Simulation summary

Task: estimate the r²SCAN+rVV10 result for Na2BiCl6 (C2/m).
Answer: energy per unit area required to peel a layer from the bulk 9.7 meV Å⁻², E_exfoliation 45 meV per atom and IE (monolayer) 7.71 eV

Q: What does r²SCAN with HSE06 band edges give for Fe substituting for Al in wurtzite AlN?
A: The unpaired electron count at charge +2 is 3, the unpaired electron count at charge +1 is 4, the unpaired electron count at charge 0 is 5 and the unpaired electron count at charge -1 is 4.

Q: What does r2SCAN meta-GGA give for HgMgS2(10-1) surface (Cm) (top layer HgMgS2, then MgHgS, from the bulk band edges)?
A: The ionization energy is 6.25 eV.

Q: What does r2SCAN meta-GGA give for the dilute limit of Ge doping in Ti3B4 (Immm) (remark: it replaces B; with a chemical potential of -1.59 eV for the replaced atom)?
A: The heat of solution with respect to the pure elemental solute is 0.56 eV.

Q: What does r2SCAN meta-GGA give for Pt3Co2(105) surface (I4/mmm) (top layer Pt3Co2, then Pt3Co2)?
A: The work function Φ is 5.15 eV.

Q: What does r²SCAN with HSE06 band edges give for a Be monovacancy in Be2SeS (I-42d) (remark: further charges may be stable)?
A: The charge-state transition level (1−/2−) referenced to the VBM is 1.78 eV and the charge-state transition level (1−/2−) under the CBM is 1.92 eV.

Q: What does r²SCAN+rVV10 give for Tl2O (R-3m)?
A: The E_vac − E_CBM (monolayer) is 3.90 eV, the layer thickness d (between outermost atomic centres) is 3.05 Å, the layer strain upon isolation from the bulk is -0.6 %, the interlayer spacing in the crystal is 6.38 Å and the minimum interlayer atom–atom distance is 3.90 Å.

Task: estimate the r²SCAN with HSE06 band edges result for Sr vacancy in SrZn2(AsO4)2 (P21/c) (remark: further charges may be stable).
Answer: charge-state transition level (2+/0) referenced to the VBM 0.72 eV, charge-state transition level (2+/0) under the CBM 4.36 eV, charge-state transition level (1−/2−) referenced to the VBM 2.19 eV and charge-state transition level (1−/2−) under the CBM 2.89 eV

Q: What does PBE0 give for F substituting for O next to a Si monovacancy in hafnon (HfSiO4) (remark: F_O–v_Si can rearrange into a lower defect; v_Si(-4) may not be converged; v_Si can rearrange into a lower defect)?
A: The complex binding energy for F_O (q = +1) + V_Si (q = -4) ⇌ (F_O-V_Si) (q = -3) (positive means attraction) is 3.44 eV.

Task: estimate the r²SCAN+rVV10 with HSE06 band edges result for an In monovacancy in InLiK2As2 (Cmce).
Answer: unpaired electron count at charge +2 1, unpaired electron count at charge +1 0.00, unpaired electron count at charge -1 0.00, unpaired electron count at charge -2 1 and unpaired electron count at charge -3 0.00

Q: What does r²SCAN+U give for the (001) surface of CaCrP2O7 (P-1) (ending in CaO over O)?
A: The surface energy per unit area is 0.40 J m⁻².

Q: What does DD-RSH-CAM give for an O monovacancy in β-Al2SrO4 (P6_3) (Wyckoff 6c, x = 0.09, y = 0.37, z = 0.51) (remark: further charges may be stable)?
A: The charge-state transition level (2+/0) referenced to the VBM is 5.11 eV and the charge-state transition level (2+/0) under the CBM is 3.08 eV.

Task: estimate the r²SCAN with HSE06 band edges result for S vacancy in YPS (Pnma) (site 4c at 0.49 0.25 0.69, in the growth that favours it most) (remark: further charges may be stable).
Answer: defect formation energy of the +2 charge state for EF at the valence band edge 0.61 eV and defect formation energy of the +1 charge state for EF at the valence band edge 1.37 eV

Q: What does r²SCAN+rVV10 with HSE06 band edges give for a Zn monovacancy in ZnBr2 (I4_1/acd) (in the growth regime where the defect forms most readily)?
A: The defect formation energy of the +2 charge state for EF at the valence band edge is 3.13 eV, the defect formation energy of the +1 charge state for EF at the valence band edge is 2.90 eV, the defect formation energy of the 0 charge state for EF at the valence band edge is 3.73 eV, the defect formation energy of the -1 charge state for EF at the valence band edge is 5.17 eV and the defect formation energy of the -2 charge state for EF at the valence band edge is 7.04 eV.

Q: What does DD-RSH-CAM give for Ni substituting for Ta in anosovite-type Ta3N5 (crystallographic site 8f, atomic coordinates (0, 0.13, 0.56))?
A: The emission FWHM at 300 K for electron capture in charge state -2 is 0.54 eV.

Task: estimate the r²SCAN+rVV10 result for Y4C2Te (R-3m).
Answer: energy per unit area required to peel a layer from the bulk 100.8 meV Å⁻², E_exfoliation 175 meV per atom, exfoliation energy from a more stable stacking 113.8 meV Å⁻², single-layer electronic density of states at the Fermi energy 0.46 per eV per atom and Φ_monolayer 3.66 eV